DFT results

C6H6CaCl2N2O (Pc) was studied in DFT-r2SCAN, where its refractive indices for light polarised (at θ = 65° from z and φ = 0° from x) equals 1.502, its refractive indices for light polarised (along b) equals 1.663 and its refractive indices for light polarised (at θ = 25° from z and φ = 180° from x) equals 1.709.
Within HSE06 + SOC, electrons in Th2N2Te (I4/mmm) is found to have a Seebeck coefficient at 600 K (doping 1e+18 per cm³) of -772 μV/K, a Seebeck coefficient at 600 K (doping 1e+19 per cm³) of -573 μV/K, a Seebeck coefficient at 600 K (doping 1e+20 per cm³) of -375 μV/K and a Seebeck coefficient at 600 K (doping 1e+21 per cm³) of -176 μV/K.
AgMn2InS4 (I-42m) was studied in DFT-r2SCAN, where its rms displacement at 298 K (S, c) equals 0.120 Å and its rms displacement at 298 K (S, perpendicular to c) equals 0.118 Å.
ZnCrP2O7 (P-1) (600 K) was studied in r²SCAN+U, where its cubic forces at classical thermal displacements percent of harmonic equals 18, its four phonon percent of heat carrying phonons scattering equals 26 and its tunnelling percent of conductivity equals 43.
Within HSE06 + SOC, CB electrons in orthorhombic lithium titanium oxyphosphate (remark: The electrons are so heavy that they may hop rather than move in bands, which the calculation assumes) is found to have a Seebeck coefficient at 300 K (doping 1e+18 per cm³) of -795 μV/K, a Seebeck coefficient at 300 K (doping 1e+19 per cm³) of -596 μV/K, a Seebeck coefficient at 300 K (doping 1e+20 per cm³) of -398 μV/K and a Seebeck coefficient at 300 K (doping 1e+21 per cm³) of -200 μV/K.
Within DFT-r2SCAN, Ag3BO3 (silver(I) orthoborate) (R-3c) is found to have a rms displacement along one axis at 298 K (Ag) of 0.146 Å, a rms displacement along one axis at 298 K (B) of 0.129 Å and a rms displacement along one axis at 298 K (O) of 0.158 Å.
Ba2Mn2Bi2O (P63/mmc) was studied in r²SCAN+rVV10, where its rms displacement along one axis at 298 K (Ba) equals 0.106 Å, its rms displacement along one axis at 298 K (Mn) equals 0.104 Å, its rms displacement along one axis at 298 K (Bi) equals 0.102 Å and its rms displacement along one axis at 298 K (O) equals 0.108 Å.
Within DFT-r2SCAN, Cs3B6H12S4Br (P63mc) is found to have a rms displacement along one axis at 0 K (Cs) of 0.053 Å, a rms displacement along one axis at 0 K (B) of 0.073 Å, a rms displacement along one axis at 0 K (H) of 0.146 Å, a rms displacement along one axis at 0 K (S) of 0.059 Å and a rms displacement along one axis at 0 K (Br) of 0.058 Å.